{"compound": "Σ65 (740)[001] symmetric tilt grain boundary in fcc Rh", "method": "LAK + Landauer transport", "remark": "the same calculation in r2SCAN missed its lab check", "ASR (area-specific resistance) [fΩ m²]": 0.353, "mean reflection coefficient for electrons [%]": 45.6, "area-normalised Landauer conductance, G/A [×10¹⁵ S/m²]": 1.291}
{"compound": "unsupported 12-cation-layer slab model of the (10-10) surface of α-Al2O3 (corundum, R-3c)", "system": "indexed on a 4.8 × 4.8 × 13.0 Å cell, with 2 × (O added as a peroxide) on each face per 62 Å² cell", "method": "r2SCAN+rVV10", "remark": "not checked against measurements", "mean cation–O bond length for 2-coordinate O at the surface [Å]": 1.74, "avg. Bader charge of surface O (CN = 2) [e]": -1.63, "mean cation–O bond length for 3-coordinate O at the surface [Å]": 1.84, "avg. Bader charge of surface O (CN = 3) [e]": -1.65, "mean bond length of peroxide O bound to 2 cations (at the surface) [Å]": 1.92, "mean Bader charge of peroxide O bound to 2 cations (at the surface) [e]": -0.86}
{"compound": "InGaZnO4 in a low-density amorphous state at 4.75 g/cm³", "system": "O atom (bonded to 1 In and 2 Ga; 2.64 Å from the defect) at interstitial H (charge -1; as H on metal; nearest metals Ga at 1.5 Å, In at 3.0 Å, Ga at 3.2 Å, Ga at 3.4 Å and Ga at 3.5 Å)", "method": "r2SCAN", "remark": "such values missed their lab check; a learned potential made the glass; usually not the lowest form at this charge", "oxygen-17 quadrupolar coupling C_Q [MHz]": 5.38, "asymmetry ηQ of the quadrupole coupling tensor": 0.28}
{"compound": "superlattice built from repeated rutile TiO2/SnO2 (110) bilayers", "system": "2 and 1 cation planes in turn, stress-free", "method": "HSE06 on r2SCAN+rVV10 geometries", "remark": "not checked against measurements; the rutile cell can't hold a distortion that may lower it", "total energy referenced to 0.667 rutile-phase TiO2 plus 0.333 rutile-phase SnO2 [meV per formula unit]": 83.9}
{"compound": "cubic Ir", "space_group": "Fm-3m", "system": "defect pair of aluminum and off-center oxygen, each replacing one iridium atom,, 108-site supercell, 1.79 Å apart, on lattice sites 2.72 Å apart, sharing no host neighbours, O beside 2 Ir", "method": "PBEsol on rescaled r2SCAN geometries", "remark": "the same calculation in r2SCAN missed its lab check on indium's pairs in Cu and Ag; may include binding to the vacancy beside O", "Eb (positive if bound) [eV]": 0.860}
{"compound": "single Zn atom on free-standing monolayer 1H-WS2 with a V_WS6 vacancy complex (one W and its six S neighbours missing)", "method": "RPBE on r2SCAN+rVV10 geometries", "remark": "the same calculation in r2SCAN+rVV10 missed its lab check; the empty opening is metastable", "E_sheet + E_free atom − E_sheet+atom at the most stable site [eV]": 3.41, "most favorable site energy, adatom on the perfect sheet as reference [eV]": -3.54}
{"compound": "gallium zinc oxide (amorphous, 1 Ga per 1 Zn)", "system": "Zn atom (bonded to 4 O at 1.90 to 2.22 Å), defect-free, quenched sample 2", "method": "LAK on r2SCAN geometries", "remark": "such values missed their lab check; a learned potential made the glass; the sign means little, as η is near 1", "C_Q(⁶⁷Zn) [MHz]": 29.2}
{"compound": "gas-phase ion-pair formation e⁻ + NiCp(allyl) → NiCp⁺ + allyl⁻ + e⁻", "method": "r2SCAN-D4//ωB97X-D3(BJ)", "remark": "not checked against measurements", "0 K thermochemical threshold energy [eV]": 9.77}
{"compound": "the reaction SiH* → H* + Si* on Si-terminated tetragonal WSi2(112)", "method": "RPBE//rev-vdW-DF2", "activation energy from the adsorbed reactant [eV]": 0.28}
{"compound": "stepped 4H-SiC(0001) surface with bilayer steps, H-terminated except at the reaction site", "system": "reaction SiH4(g) → SiH3* + H* (dissociative adsorption; SiH3 goes to the C atom and H to the Si atom) at an atom of a step's edge and a top atom bonded to it (bare C and bare Si), 2.62 nm² cell", "method": "ωB97M-V//r2SCAN+rVV10", "remark": "not checked against measurements", "binding energy before reaction (negative if bound) [eV]": -0.49, "reaction energy relative to the separated reactants [eV]": -2.80}
{"compound": "gas-phase ion-pair formation e⁻ + GaBr3(py) → GaBr3⁻ + pyridine⁺ + e⁻", "system": "py: pyridine", "method": "PBE0-D3(BJ)//ωB97X-D3(BJ)", "remark": "not checked against measurements", "0 K thermochemical threshold energy [eV]": 8.30}
{"compound": "an isolated pair of neutral Ta atoms", "system": "lowest electronic state found, spin-unrestricted", "method": "scalar-relativistic r2SCAN", "spin-squared expectation value ⟨S²⟩ at 0.4 Å": 2.01, "spin-squared expectation value ⟨S²⟩ at 0.45 Å": 2.01, "spin-squared expectation value ⟨S²⟩ at 0.5 Å": 1.01, "spin-squared expectation value ⟨S²⟩ at 0.6 Å": 0.00, "spin-squared expectation value ⟨S²⟩ at 0.7 Å": 0.00, "spin-squared expectation value ⟨S²⟩ at 0.8 Å": 0.00}